F-43m phase of SiGe with In-for-Ge substitution at 6.25% of the Ge positions (doping level 1.5×10²¹ cm⁻³), ordered alloy, neutral dopants in a periodic supercell, undoped r2SCAN lattice parameters, without SOC by r²SCAN (remark: not checked against measurements) => hole Fermi energy Ev − EF of the undoped host at equal hole density in the rigid-band approximation 0.451 eV, density of states at EF with the host bands unperturbed and EF shifted to give the same hole concentration 5.5e+21 per eV per cm³
SiC (P63mc), Sb on Si's site at the quadruple Shockley stacking fault (4,4) on (0001), 4H polytype, Zhdanov numbers counted towards the Si face, charge +1 by HSE06 on r2SCAN geometries (VASP) (remark: not checked against measurements; uncertain by about 0.01 eV from the potential step across the fault) => segregation energy (on the site nearest the fault plane, negative if bound, from the bulk's hexagonal site, from the side of the polar fault on which the guest's energy is lower) 0.130 eV, segregation energy (on the lowest site near the fault, negative if bound, from the bulk's hexagonal site, from the side of the polar fault on which the guest's energy is lower) 0.118 eV
[Cu(C3H4N2)(H2O)5]²⁺ = [Cu(C3H4N2)(OH)(H2O)3]⁺ + H2O + H⁺ (aqueous), ligand, in any protonation state: pyrazole by PBE0-D3(BJ)/SMD//B3LYP-D4 with no outer waters and a literature proton hydration energy (remark: the same calculation in ωB97M-V/SMD missed its lab check; the method's mean absolute error on like measurements is 4.1 log units) => pK_a at 25 °C 6.2
amorphous InGaZnO4 (cooled at 3 K/ps), Ga atom (bonded to 5 O; to 4 O without the defect; 3.60 Å from the defect) at an O vacancy holding one H (charge +1; as H on metal; the missing O was bonded to 2 In and 1 Zn; nearest metals Zn at 2.1 Å, In at 2.1 Å, In at 2.1 Å, Ga at 3.0 Å and Zn at 3.5 Å) by HSE06 on r2SCAN geometries (remark: such values missed their lab check; a learned potential made the glass) => ⁷¹Ga quadrupolar coupling constant C_Q 19.3 MHz
(001)-oriented polar orthorhombic Hf0.5Zr0.5O2 (space group Pca2_1) between short-circuited (110)-oriented tungsten electrodes, 8 cation planes thick, ordered alloy, bcc W strained to fit the film, abrupt single-domain model, polarization counted from cubic fluorite, with 1/2 O added and 1/2 H added for each outermost cation at its top interface, polarized away from the top interface, at the interface that the polarization points toward by r2SCAN+rVV10 (remark: not checked against measurements) => d(outermost film cations–first electrode plane) 2.55 Å, rumpling of the electrode's first atomic plane 0.34 Å, area-normalized Bader charge of the adjacent half-electrode -0.08 e/nm², average net Bader charge of the outermost O in the film -1.26 e, greatest out-of-plane protrusion of the film's O atoms past its interfacial cation layer 0.89 Å
diamond cubic silicon (No. 227), substitutional carbon neighboring substitutional sulfur, charge +1, spin 1/2, about C3v symmetry, nucleus: S with 3 Si at 2.30 to 2.31 Å, part of the defect, 3.21 Å from the atom with the most spin by PBEsol on HSE06 geometries (remark: sensitive to the k-mesh; the isotropic part lacks core polarization) => ³³S Fermi contact hyperfine coupling 26.4 MHz, ³³S axial hyperfine coupling constant b (where A∥ = a + 2b) 0.23 MHz
elementary step CNH2* + * → CNH* + H* on Ni(111) by optB88-vdW//rev-vdW-DF2 (remark: not checked against measurements) => ΔE of reaction with adsorbates at infinite separation 0.12 eV
amorphous oxide of In and Zn in the atomic ratio 1:5, O atom (bonded to 4 Zn; 2.85 Å from the defect) at an O vacancy holding two H (charge 0; as two H on metals; the missing O was bonded to 1 In and 3 Zn; nearest metals Zn at 2.0 Å, Zn at 2.1 Å, In at 2.4 Å, Zn at 2.6 Å and Zn at 2.6 Å) by r²SCAN (remark: such values missed their lab check; a learned potential made the glass) => ¹⁷O quadrupole coupling constant (C_Q) 1.65 MHz, EFG asymmetry parameter η 0.67
elementary step Mo(NH2)F6* → Mo(NH2)F5* + F* on β-Mo2N(001) (Mo/N termination) by RPBE//rev-vdW-DF2 (remark: the program warned about an electronic state) => energy barrier for the surface reaction from the adsorbed initial state 0.02 eV
Cu2O(100) surface bearing 5.6 bridging OH groups per nm², representing the native oxide of copper, reaction O-H* + Ru(cymene)(chd) → O-Ru(cymene)(chd·H)* (Ru(cymene)(chd) = (1,3-cyclohexadiene)(p-cymene)ruthenium), supercell area of 1.43 nm² by optB88-vdW//r2SCAN+rVV10 (remark: r2SCAN+rVV10 missed its lab check on barriers; a lower path may exist) => transition-state level, with the zero of energy at the separated reactants -0.05 eV
fcc Rh(111) with one adsorbed Rh atom per cell, 100 Å² surface cell by r²SCAN => ⟨d(Rh–Rh)⟩ for adsorbate–substrate bonds 2.45 Å
orthorhombic Cu3Al (No. 59), Cu-rich by 0.2 at.%, lattice parameter a smaller than b by RPBE + dilute-defect thermodynamics (remark: the same calculation in r2SCAN missed its lab check on diffusion in compounds; a lower path may exist) => total effective activation energy Qb for diffusion parallel to the b axis by the Al antisite/vacancy defect pair at 300 °C, sum of formation and migration terms 2.17 eV, effective diffusion activation energy parallel to b at 300 °C, divacancy mechanism, including formation and migration terms 2.73 eV
the gas-phase ion-pair formation e⁻ + WOCl4(NCMe) → WOCl3(NCMe)⁺ + Cl⁻ + e⁻, NCMe: acetonitrile by B2GP-PLYP-D3(BJ)//ωB97X-D3(BJ) (remark: not checked against measurements) => thermodynamic threshold (T = 0 K) 6.50 eV
wurtzite AlN with compensating vacancies on 4.17% of the cation sites and compensating vacancies on 4.17% of the N sites, stress-free, Al46N46 cell, lowest unconstrained path found for polarization reversal in 48 formula units by r2SCAN+rVV10 (remark: not checked against measurements) => switching barrier Eb 53.3 meV per formula unit
amorphous Al2O3 surface with an OH density of 7.2 nm⁻², reaction C2H2N3* + H2 → triazole + H* at a full inhibitor layer of 1,2,4-triazole (bound by triazole + OH* → C2H2N3* + H2O; 2.7 per nm²), 1.11 nm² periodic slab, gas held at 10 Pa by transition-state theory on r2SCAN+rVV10 (remark: this method missed its lab check on layers' densities and losses; one patch of a glass that a learned potential made; the slab has a lower form) => log10 of the site-normalised net rate (s⁻¹) at 150 °C, parallel reactions not considered -29.0, log10 of the site-normalised net rate (s⁻¹) at 250 °C, parallel reactions not considered -23.0, log10 of the site-normalised net rate (s⁻¹) at 350 °C, parallel reactions not considered -18.8, log10 of the site-normalised net rate (s⁻¹) at 450 °C, parallel reactions not considered -15.9
the gas-phase reaction B(OtBu)3 + H2O → B(OH)(OtBu)2 + tBuOH by transition-state theory on r2SCAN-D4//PBE0-D3(BJ) (remark: not checked against measurements; the barrier from the reactants' complex may be much higher) => log10(k′/s⁻¹), with k′ the pseudo-first-order rate constant at 100 Pa co-reactant and 200 °C -7.5, log10(k′/s⁻¹), with k′ the pseudo-first-order rate constant at 100 Pa co-reactant and 300 °C -5.8, log10(k′/s⁻¹), with k′ the pseudo-first-order rate constant at 100 Pa co-reactant and 400 °C -4.6